Calculated properties

r2SCAN meta-GGA run on DyMnSi in P4/nmm finished: density ρ = 7.11 g/cc, decomposition energy (negative if stable) = -11 meV per atom, D(EF) = 0.45 per eV per atom
r2SCAN meta-GGA run on Mo3GaC2 in P-6m2 finished: density ρ = 8.72 g/cc, decomposition energy (negative if stable) = 75 meV per atom, cohesive energy Ec = 5.92 eV atom⁻¹, D(EF) = 0.40 per eV per atom
r²SCAN+rVV10 run on YInTe3 in Cm finished: density ρ = 5.52 g/cc, cohesive energy Ec = 3.91 eV atom⁻¹
GGA-PBEsol run on Y4InN5 in I4/m finished: density ρ = 6.40 g/cc, decomposition energy (negative if stable) = 48 meV per atom
r2SCAN meta-GGA run on Ti6MnGe in P-4m2 finished: density ρ = 5.33 g/cc, decomposition energy (negative if stable) = 40 meV per atom, cohesive energy Ec = 4.64 eV atom⁻¹, D(EF) = 0.89 per eV per atom
r2SCAN meta-GGA run on Sr3V2MoGe3 in P21/m finished: density ρ = 5.17 g/cc, decomposition energy (negative if stable) = 72 meV per atom, cohesive energy Ec = 4.02 eV atom⁻¹, D(EF) = 0.48 per eV per atom
r²SCAN+rVV10 run on Pb2InGaTe5 in I4/mmm finished: density ρ = 6.26 g/cc, decomposition energy (negative if stable) = 163 meV per atom, cohesive energy Ec = 2.99 eV atom⁻¹, D(EF) = 0.06 per eV per atom
r²SCAN+rVV10 run on YScHfSe5 in P21/c finished: density ρ = 6.64 g/cc, decomposition energy (negative if stable) = 94 meV per atom, cohesive energy Ec = 5.38 eV atom⁻¹